aqueous conversion of [Cu(C3H3O4)(H2O)4]⁺ (square pyramidal, doublet, ligand bound by 1 carboxyl O, protonated at carboxyl O) to [Cu(C3H3O4)(H2O)5]⁺ (octahedral, doublet, ligand bound by 1 carboxyl O, protonated at carboxyl O), balanced by liquid water; ligand, in any protonation state: malonate by PBE0-D3(BJ)/SMD//B3LYP-D4 with no outer waters (remark: not checked against measurements) => standard-state Gibbs free energy change (25 °C) 7.2 kJ/mol
amorphous Si3N4 with 4.3 NH2 and 4.3 NH per nm², reaction N-[C3H7Cl2Si]* + Hf(NMe2)4 → N-Hf(NMe2)3* + [C3H7Cl2Si]NMe2 (Hf(NMe2)4 = tetrakis(dimethylamido)hafnium) at a full inhibitor layer of trichloro(propyl)silane (bound by Si(nPr)Cl3 + H* → SiC3H7Cl2* + HCl; 2.6 per nm²), less one molecule per cell,, 1.16 nm² cell, gas at 10 Pa by transition-state theory on ωB97M-V//r2SCAN+rVV10 (remark: not checked against measurements; a higher saddle may lie on the way; from a constrained structure, not a true saddle; its edge-sharing tetrahedra may be unusually reactive; one patch of a glass that a learned potential made; the slab has a lower form; with estimated vibrations) => log10 of the forward rate constant from the adsorbed state (s⁻¹) at 250 °C -14.9
decomposition of adsorbed BH2OCH(CH2N(CH3)2)(CH3) to adsorbed 1-dimethylamino-2-propoxide and adsorbed BH2 on Cu(111), dmap: 1-dimethylamino-2-propoxide by RPBE//rev-vdW-DF2 (remark: the reactant is unbound in this method, so this means little) => activation energy from the adsorbed reactant 1.34 eV
the gas-phase dissociative ionization e⁻ + TiCpMe3 → TiCpMe2⁺ + CH3 + 2 e⁻ by ωB97M-V//ωB97X-D3(BJ) (remark: not checked against measurements) => thermochemical onset at 0 K 9.05 eV
Nb-doped t-ZrO2 (P42/nmc) with 12.5% of cation sites substituted and 3.12% of cation sites vacant for charge compensation, relaxed lattice parameters and positions (zero stress), one Zr27Nb4O64 SQS, no configurational averaging by HSE06 (remark: the same calculation in r2SCAN+rVV10 missed its lab check; the tetragonal cell is distorted, and is tetragonal only on average) => mean static dielectric constant at fixed strain 41.9, lowest eigenvalue of the clamped static dielectric tensor 21.0, ε2^S (static, ε1^S ≤ ε2^S ≤ ε3^S, principal values) 50.3, highest principal static relative permittivity at constant strain 54.6
hydroxylated α-Al2O3(0001), with 15.3 bridging OH per nm², band of the Mo-O stretch of O bonded to Al and Mo (one mode per cell) at the reacting site after the step O-H* + MoF6 → O-MoF5* + HF, 1.4 nm² cell by PBEsol (remark: such values missed their lab check in r2SCAN+rVV10; the product may have lower forms) => harmonic vibrational wavenumber ν̃ 853 cm^-1
Hf adsorbed on free-standing single-layer 2H-MoS2 by HSE06 (remark: a further charge may be stable) => most positive stable charge state 2 e, lowest stable charge state 0.00 e
unsupported 6-cation-layer Hf0.5Zr0.5O2 (001) slab cleaved from the monoclinic P21/c phase, ordering: alternating Hf/Zr planes, biaxial strain: +1.5%, adsorbates: none by r2SCAN+rVV10 (remark: not checked against measurements) => average Bader charge on the cations of cation plane 1, counting from the surface of higher vacuum energy 2.60 e, average Bader charge on the cations of cation plane 2, counting from the surface of higher vacuum energy 2.66 e, average Bader charge on the cations of cation plane 3, counting from the surface of higher vacuum energy 2.66 e, average Bader charge on the cations of cation plane 4, counting from the surface of higher vacuum energy 2.66 e, average Bader charge on the cations of cation plane 5, counting from the surface of higher vacuum energy 2.66 e, average Bader charge on the cations of cation plane 6, counting from the surface of higher vacuum energy 2.60 e
amorphous InGaZnO4 of low density (4.75 g/cm³), O atom (bonded to 2 Ga and 1 Zn; 1.61 Å from the defect) at an O vacancy holding two H (charge +2; as one H on metal and a hydroxyl; the missing O was bonded to 1 Ga and 2 Zn; nearest metals Ga at 1.8 Å, Zn at 2.5 Å, Zn at 2.8 Å, In at 3.1 Å and Ga at 3.7 Å) by r2SCAN (remark: not checked against measurements; a learned potential made the glass; without the cell's charged background, about 0.2 eV higher per unit of positive charge; with the core hole its sign may differ) => O 1s XPS binding energy shift (initial-state approximation) referenced to the mean of all O sites in the defect-free film 1.19 eV, defect-induced initial-state shift in the O 1s binding energy of the same atom 0.72 eV
AlNi (Pm-3m), phosphorus at an interstitial site (P(i)), other low-energy P position, 4 Ni + 2 Al coordination, distance to nearest ideal Ni site 1.41 Å by PBEsol on rescaled r2SCAN geometries (remark: not checked against measurements) => relative energy E_rel with respect to the site most favoured by r2SCAN (P with 4 Ni and 4 Al neighbours, no zero-point correction) -0.02 eV
beryllium- and titanium-codoped wurtzite GaN, with 12.5% and 12.5% of cation sites occupied, respectively, relaxed lattice parameters and positions (zero stress), one Ga36Be6Ti6N48 SQS, no configurational averaging by r2SCAN (remark: not checked against measurements) => c-axis longitudinal acoustic velocity with piezoelectric stiffening 7.82 km s⁻¹
zinc–mercury neutral-atom pair in isolation, lowest state found, referenced to the free atoms by scalar-relativistic PBE0 (remark: not checked against measurements) => V(r = 0.35 Å) 8353.2 eV, V(r = 0.4 Å) 5714.9 eV, V(r = 0.45 Å) 4039.2 eV, V(r = 0.5 Å) 2903.5 eV, V(r = 0.6 Å) 1527.9 eV, V(r = 0.7 Å) 850.4 eV